First-principles data

## MoMnGaC in #187
r2SCAN results
molybdenum electric field gradient (V_zz): 2.61 ×10²¹ V/m²
asymmetry parameter η of the Mo EFG tensor: 0.00
Mo quadrupolar coupling constant C_Q (absolute value): 1.39 MHz
maximum molybdenum nuclear quadrupole resonance (NQR) frequency: 0.416 MHz
manganese electric field gradient (V_zz): -1.53 ×10²¹ V/m²
asymmetry parameter η of the Mn EFG tensor: 0.00

## C12H12DyNaO12 in #20
r2SCAN+rVV10 results
sodium electric field gradient (V_zz): -0.65 ×10²¹ V/m²
asymmetry parameter η of the Na EFG tensor: 0.26
Na quadrupolar coupling constant C_Q (absolute value): 1.64 MHz
maximum sodium nuclear quadrupole resonance (NQR) frequency: 0.831 MHz

## CrV3(PO4)6 in #146
r2SCAN+U results
chromium electric field gradient (V_zz): 0.116 ×10²¹ V/m²
asymmetry parameter η of the Cr EFG tensor: 0.00
Cr quadrupolar coupling constant C_Q (absolute value): 0.421 MHz
maximum chromium nuclear quadrupole resonance (NQR) frequency: 0.210 MHz

## Rh4IrZn in #47
r2SCAN results
zinc electric field gradient (V_zz): 3.60 ×10²¹ V/m²
asymmetry parameter η of the Zn EFG tensor: 0.27
Zn quadrupolar coupling constant C_Q (absolute value): 10.6 MHz
maximum zinc nuclear quadrupole resonance (NQR) frequency: 3.14 MHz

## Fr2NbBr5Cl in #107
r2SCAN+rVV10 results
chlorine electric field gradient (V_zz): 5.89 ×10²¹ V/m²
asymmetry parameter η of the Cl EFG tensor: 0.00
Cl quadrupolar coupling constant C_Q (absolute value): 11.6 MHz
maximum chlorine nuclear quadrupole resonance (NQR) frequency: 5.82 MHz

## SrY3Ag4 in #123
r2SCAN results
strontium electric field gradient (V_zz): -0.48 ×10²¹ V/m²
asymmetry parameter η of the Sr EFG tensor: 0.00
Sr quadrupolar coupling constant C_Q (absolute value): 3.51 MHz
maximum strontium nuclear quadrupole resonance (NQR) frequency: 0.584 MHz
silver electric field gradient (V_zz): 3.17 ×10²¹ V/m²
asymmetry parameter η of the Ag EFG tensor: 0.68

## C13H14N4S in #7
r2SCAN+rVV10 results
sulfur electric field gradient (V_zz): 21.1 ×10²¹ V/m²
asymmetry parameter η of the S EFG tensor: 0.68
S quadrupolar coupling constant C_Q (absolute value): 35.4 MHz
maximum sulfur nuclear quadrupole resonance (NQR) frequency: 19.0 MHz

## HfTiCSb in #187
r2SCAN results
hafnium electric field gradient (V_zz): 9.91 ×10²¹ V/m²
asymmetry parameter η of the Hf EFG tensor: 0.00
Hf quadrupolar coupling constant C_Q (absolute value): 807 MHz
maximum hafnium nuclear quadrupole resonance (NQR) frequency: 173 MHz
titanium electric field gradient (V_zz): 1.02 ×10²¹ V/m²
asymmetry parameter η of the Ti EFG tensor: 0.00